* clean m-HfO2(001), C atom (bonded to 3 H and N; one of 8 alike) of intact adsorbed Hf(NMe2)4, coverage 0.95 per nm²: r2SCAN on r2SCAN+rVV10 geometries (remark: the surface is metastable, as it has a lower form; partly dissociated, with a bond stretched by over 18%; includes a rearrangement of the slab) atoms-in-molecules (AIM) charge on C in the ground state 0.29 e, q_Bader(C) with the core hole (hole charge included) -0.81 e, core-hole-induced increase in the adsorbate's Bader electron count (overestimates CT) 0.15, spread of initial-state C 1s binding-energy shifts over like sites (maximum minus minimum) 0.47 eV
* β-Si3N4(0001) terminated with 6.0 NH2 and 6.0 NH groups per nm², reaction N-H* + VOCl3 → N-VOCl2* + HCl (first ligand exchange), 1.50 nm² cell: transition-state theory on RPBE//r2SCAN+rVV10 (remark: r2SCAN+rVV10 missed its lab check on barriers) lg(r/s⁻¹) per free surface site, gas → TS, 1 Torr, 300 °C -5.8, lg(r/s⁻¹) per free surface site, gas → TS, 1 Torr, 400 °C -4.9
* gaseous VO(OEt)3⁻, doublet, anion of: triethoxooxovanadium: ωB97X-D3(BJ) zero-point vibrational energy (ZPVE) 5.815 eV
* MoC (space group P-6m2), dissolved Zr, rich limits set by the pure elements or spontaneous vacancies, ignoring other compounds: RPBE on r2SCAN geometries (remark: the same calculation in r2SCAN missed its lab check) equilibrium activation energy Q for diffusion via Mo vacancies in the Mo-rich limit, measured from its lowest-energy site 8.05 eV, equilibrium activation energy for diffusion by the Mo vacancy mechanism, relative to its most stable site (C-rich limit) 7.68 eV
* zincblende Si0.5Ge0.5, defect pair of a F interstitial and a B-on-Si substitution, an ordered alloy, charge -1, spin 1/2, about C3v symmetry, nucleus: Ge with 4 Si at 2.39 to 2.40 Å, 3.32 Å from the atom with the most spin, mean of 3 alike: HSE06 (remark: this charge is never the stable one; probably depends on the cell's size; the isotropic part lacks core polarization) ⁷³Ge principal hyperfine coupling constant of smallest magnitude -16.5 MHz, ⁷³Ge principal hyperfine coupling constant of intermediate magnitude -17.5 MHz, principal component of A(⁷³Ge) with the largest absolute value -17.6 MHz
* Be (space group P63/mmc), in shear on (10-10) along [-12-10], other stresses relaxed: r2SCAN strain energy at 1.4% shear strain 0.7 meV atom⁻¹, strain energy at 3.5% shear strain 4.4 meV atom⁻¹, strain energy at 7% shear strain 17.1 meV atom⁻¹, strain energy at 10.5% shear strain 36.5 meV atom⁻¹, strain energy at 12.2% shear strain 48.0 meV atom⁻¹, strain energy at 14% shear strain 60.2 meV atom⁻¹
* m-zirconia, defect pair of a N-on-O substitution and an Al-on-Zr substitution, charge -1, spin 1/2, on the O site with 3 Zr at a mean 2.09 Å, about C1 symmetry, nucleus: Zr with 6 O at 2.05 to 2.31 Å and 1 N at 2.22 Å, 2.22 Å from the atom with the most spin: HSE06 (remark: this charge is never the stable one; the isotropic part is numerically unsure by about 3 MHz; the isotropic part lacks core polarization) ⁹¹Zr principal hyperfine coupling constant of smallest magnitude 12.7 MHz, intermediate-magnitude principal value of the ⁹¹Zr hyperfine tensor 14.0 MHz, largest-magnitude principal value of the ⁹¹Zr hyperfine tensor 15.1 MHz
* interstitial H near the interface of SiO2 on Si(111), 0.8 Å into the Si from interface 1, bonded to 2 Si at charge +1, bonded to 1 Si at charge -1: HSE06 (remark: one site in one model; shallow levels aren't counted; its depth differs with its charge) stable charge state at the Si VBM 1 e, most stable charge state for a Fermi level at the Si conduction-band edge -1 e